First-principles data

| Crystal | Space group | Theory | Mean density of states in a window of roughly ±0.2 eV centred on EF [states/eV per atom] |
|---|---|---|---|
| Au-In-Sn compound Au3In4Sn2 | P-3m1 | PBE | 0.357 |